{"formula": "diamond cubic silicon", "sg": "Fd-3m, no. 227", "case": "arsenic–nitrogen complex (As_Si–N_i), M_tot = 0 μ_B at q = +2, M_tot = 1 μ_B at q = +1", "xc": "HISS", "remark": "one charge is never the lowest (negative U); the pair isn't bound at some charges", "mass-weighted displacement ΔQ between the charge states (+2/+1) [amu^½ Å]": 1.43, "largest displacement of an atom between the charge states (+2/+1) [Å]": 0.23}
{"formula": "α-alumina", "sg": "R-3c, no. 167", "case": "platinum at an interstitial site (Pt_i), overall spin moment 1 μB when the defect charge is -1, 0 μB when it is -2, metastable arrangement when it is -1", "xc": "hybrid DFT (HSE06)", "remark": "one charge is never the lowest (negative U)", "mass-weighted displacement ΔQ between the charge states (-1/-2) [amu^½ Å]": 5.66, "largest displacement of an atom between the charge states (-1/-2) [Å]": 0.76}
{"formula": "monoclinic hafnium oxide", "case": "yttrium–vacancy complex (Y_Hf–V_O), on O bonded to 3 Hf at 2.08 Å on average, magnetization 0 μB per cell at charge -1 and 1 μB per cell at charge -2", "xc": "HISS", "remark": "the pair isn't bound at some charges", "mass-weighted displacement ΔQ between the charge states (-1/-2) [amu^½ Å]": 2.08, "largest displacement of an atom between the charge states (-1/-2) [Å]": 0.12}
{"formula": "wurtzite AlN", "sg": "P63mc", "case": "P on N's site, net spin 1 μB at charge +3 and 0 μB at charge +2", "xc": "DD-r2SCAN", "remark": "the same atoms are lower as another defect", "mass-weighted displacement ΔQ between the charge states (+3/+2) [amu^½ Å]": 1.40, "largest displacement of an atom between the charge states (+3/+2) [Å]": 0.15}